Computed values

Within HSE06, PdCoV6 [No. 200] is found to have an enthalpy of formation of -0.10 eV per atom.
Within PBEsol, Al2Sr2Si2P5N [No. 1] is found to have an enthalpy of formation of -0.70 eV per atom.
Within HSE06, RbCsS [No. 131] is found to have an enthalpy of formation of -1.07 eV per atom.
Within RPA@r2SCAN, NiTaZrSi3 [No. 38] is found to have an enthalpy of formation of -0.43 eV per atom.
CaSr3N2F2 [No. 166] was studied in PET-MAD-S 1.6 (machine-learned potential), where its enthalpy of formation equals -2.13 eV per atom.
AlCoRhZr [No. 216] was studied in r2SCAN (remark: not the ground state), where its enthalpy of formation equals -0.78 eV per atom.
Al3Co4Ti [No. 139] was studied in PBEsol, where its enthalpy of formation equals -0.62 eV per atom.
Within HSE06, Cu4W [No. 87] is found to have an enthalpy of formation of 0.51 eV per atom.